Computed values

Q: What does r2SCAN+SOC give for a Ge_Al center in Nb6PtAl [Pm-3] (1/4 substitution)?
A: The density of states within about 0.4 eV of the Fermi level is 1.108 states/eV per atom.

Task: estimate the AM05 result for a Te_S center (6-fold site) in Nb3S4 [P6_3/m] (1/16 substitution).
Answer: density of states within about 0.4 eV of the Fermi level 0.462 states/eV per atom